Computed values

SnGeO2 [Cmc21] by rev-vdW-DF2 => volume 16.5 Å³/atom